{"compound": "NaCl-type terbium monotelluride", "system": "+1% isotropic strain within the (110) plane", "method": "GGA-PBEsol", "remark": "doubtful: the cells may be in different spin or electronic states, so their differences needn't come from the stated change", "out-of-plane strain ε_⊥ for the (110) orientation [%]": -1.042}